At the GGA-PBEsol level, a Ta_Hf center (site 2 of 3) in Hf3InTi in Cmcm, no. 63 (3.33% Ta doping) shows a DOS near EF (about ±0.4 eV) of 0.999 states/eV per atom.

At the GGA-PBEsol level, IrRu4 in P-6m2, no. 187 shows a DOS near EF (about ±0.4 eV) of 0.812 states/eV per atom.

According to r²SCAN, Cd substituting for Pt in A15 V3Pt in Pm-3n (1 in 8) has a DOS near EF (about ±0.4 eV) of 1.135 states/eV per atom.

At the SG4 level, Pd8AuIn2 in C2/m shows a DOS near EF (about ±0.4 eV) of 0.688 states/eV per atom.

According to GGA-PBEsol, Cu3Fe4O12Tm in Im-3, no. 204 has a DOS near EF (about ±0.4 eV) of 0.790 states/eV per atom, a spin polarization near EF of -50.47 % and a maximum spin magnetic moment on a single atom of 1.700 μB.

At the r²SCAN+SOC level, Ti2MoNi in P4/mmm shows a DOS near EF (about ±0.4 eV) of 0.870 states/eV per atom.

According to r²SCAN, CS5Y5 in C2/m, no. 12 has a DOS near EF (about ±0.4 eV) of 0.200 states/eV per atom.

At the r²SCAN level, a Co_Cr center in CrNiP2Sr in I-4m2, no. 119 (1 of 5 replaced) shows a DOS near EF (about ±0.4 eV) of 0.522 states/eV per atom.

At the r²SCAN level, a neutral Al_Nb center in AlNb2V3 in R-3m, no. 166 (calculated in a cell of 24 atoms) shows a DOS near EF (about ±0.4 eV) of 0.971 states/eV per atom.

At the N12 level, a neutral Zn vacancy (site 1 of 2) in TiRh4Zn2Ge in P4/mmm (32-atom cell) shows a DOS near EF (about ±0.4 eV) of 0.273 states/eV per atom.

According to GGA-PBEsol, CoFe15 in Pm-3m, no. 221 has a DOS near EF (about ±0.4 eV) of 0.904 states/eV per atom, a spin polarization near EF of 29.04 % and a maximum spin magnetic moment on a single atom of 2.268 μB.

According to DFT-LDA, TaB2 in P-3m1 has a DOS near EF (about ±0.4 eV) of 0.332 states/eV per atom.

According to HSE, a neutral V_Sr center in MgSi3Sr2Zn4 in P-4m2, no. 115 (calculated in a cell of 30 atoms) has a DOS near EF (about ±0.4 eV) of 0.246 states/eV per atom.

At the HSE level, Ba2InO6W in Fm-3m, no. 225 (remark: doubtful: the cells may be in different spin or electronic states, so their differences needn't come from the stated change) shows a DOS near EF (about ±0.4 eV) of 0.541 states/eV per atom.

At the r²SCAN level, NpB12 in Fm-3m shows a DOS near EF (about ±0.4 eV) of 0.327 states/eV per atom, a spin polarization near EF of 66.77 % and a maximum spin magnetic moment on a single atom of 3.431 μB.

At the optPBE-vdW level, In7Te in Fm-3m, no. 225 shows a DOS near EF (about ±0.4 eV) of 0.449 states/eV per atom.

At the SOGGA11 level, Pb substituting for Sn in Pd2CuSn in P4/mmm (1 in 8) shows a DOS near EF (about ±0.4 eV) of 0.423 states/eV per atom.

At the r²SCAN level, a Mn_Co center (16-fold site) in Co2Fe in R3m, no. 160 (1 of 16 replaced) shows a DOS near EF (about ±0.4 eV) of 0.757 states/eV per atom, a spin polarization near EF of -66.15 %, a net μ_spin per cell of 53.48 μB and a maximum spin magnetic moment on a single atom of 3.735 μB.

According to r²SCAN+SOC, a neutral H_i center in MoN6Ta5 in P31m, no. 157 (calculated in a cell of 36 atoms) has a DOS near EF (about ±0.4 eV) of 0.330 states/eV per atom.

According to r²SCAN+rVV10, an Ir_Pt center in Cu3Au-type Ni3Pt (1 of 8 replaced) (remark: doubtful: the cells may be in different spin or electronic states, so their differences needn't come from the stated change) has a DOS near EF (about ±0.4 eV) of 1.101 states/eV per atom, a spin polarization near EF of -66.46 %, a net μ_spin per cell of 23.59 μB and a maximum spin magnetic moment on a single atom of 0.895 μB.

According to r²SCAN, an As_Si center in Rh4Si2Y in P42/mnm, no. 136 (1 of 8 replaced) has a DOS near EF (about ±0.4 eV) of 0.590 states/eV per atom.

According to HSE, a neutral V_Zr center in InIr2Zr in P4/mmm, no. 123 (calculated in a cell of 32 atoms) has a DOS near EF (about ±0.4 eV) of 0.294 states/eV per atom.

At the r²SCAN+rVV10 level, a neutral Co_Si center in CoHfSi in Pnma, no. 62 (calculated in a cell of 24 atoms) shows a DOS near EF (about ±0.4 eV) of 0.682 states/eV per atom.

At the r²SCAN level, an O_C center in CHfN2Zr2 in I4/mmm, no. 139 (1 of 5 replaced) shows a DOS near EF (about ±0.4 eV) of 0.293 states/eV per atom.

According to r²SCAN+SOC, a neutral V_Bi center in BiGaSr in Pnma, no. 62 (calculated in a cell of 24 atoms) has a DOS near EF (about ±0.4 eV) of 0.259 states/eV per atom.

At the r²SCAN+SOC level, a nanosheet of NbS3SeW shows a DOS near EF (about ±0.4 eV) of 0.405 states/eV per atom.

According to r²SCAN+rVV10, a Nb_Ti center in FeK2O6Ti in P4mm, no. 99 (1 of 4 replaced) has a DOS near EF (about ±0.4 eV) of 0.140 states/eV per atom, a net μ_spin per cell of 10.1 μB and a maximum spin magnetic moment on a single atom of 2.127 μB.

At the GGA-PBEsol level, a neutral V_Te center (next to 1 Mo and 2 Zr) in a sheet of Mo2Se4Te2Zr (calculated in a cell of 27 atoms) shows a DOS near EF (about ±0.4 eV) of 0.452 states/eV per atom.

At the r²SCAN-L level, an As_N center (next to 3 Hf and 3 Sc) in Hf3N8Sc5 in R-3m, no. 166 (1 of 16 replaced) shows a DOS near EF (about ±0.4 eV) of 0.220 states/eV per atom.

According to rVV10, a neutral Pd vacancy in CaCoPdGe2 in I-4m2 (25-atom cell) has a DOS near EF (about ±0.4 eV) of 0.618 states/eV per atom, a spin polarization near EF of -0.49 %, a net μ_spin per cell of 2.68 μB and a maximum spin magnetic moment on a single atom of 0.816 μB.

According to r²SCAN-L, a neutral V_Sn center in SnTe4Zr in Imma, no. 74 (calculated in a cell of 24 atoms) has a DOS near EF (about ±0.4 eV) of 0.628 states/eV per atom.

According to GGA-PBEsol, a neutral V_Si center (site 2 of 3) in C2Ge3Si3 in Pmm2, no. 25 (calculated in a cell of 32 atoms) has a DOS near EF (about ±0.4 eV) of 0.144 states/eV per atom.